DFT results

Crystal	Space group	System	Theory	Result
GeSi4C4Sn	I-4	-	DFT-r2SCAN	lowest Γ-point phonon frequency excluding acoustic modes (imaginary reported as negative) 178.8 cm⁻¹; lattice thermal conductivity at 300 K, averaged over x, y and z 77.92 W/(m K); basal-plane (⊥ c) lattice thermal conductivity at T = 300 K 78.40 W/(m K); c-axis phonon thermal conductivity κ<sub>ph</sub> at T = 300 K 76.97 W/(m K); mean κ<sub>lat</sub> of the monoisotopic crystal at T = 300 K 87.38 W/(m K)
InHgMoF<sub>6</sub>	P312	in the MoZnInF<sub>6</sub> lattice	DFT-PBEsol	lowest Γ-point phonon frequency excluding acoustic modes (imaginary reported as negative) -122.8 cm⁻¹
hexagonal-diamond germanium	P6<sub>3</sub>/mmc	shear strain of +4.5% between the [0001] and [11-20] directions	MACE-MPA-0+D3(BJ) (machine-learned potential)	lowest Γ-point phonon frequency excluding acoustic modes (imaginary reported as negative) 73.10 cm⁻¹
2H-gold	-	under uniaxial strain of -0.5% in the [11-20] direction	DFT (LDA)	lowest Γ-point phonon frequency excluding acoustic modes (imaginary reported as negative) 31.78 cm⁻¹